| Crystal | Space group | Case | Theory | Remark | top zone-centre optical mode [cm⁻¹] |
|---|---|---|---|---|---|
| LiCu3TiTe4 | P-43m | +3% biaxial strain in the (111) plane | PET-MAD-S 1.6 (machine-learned potential) | without LO-TO splitting | 292 |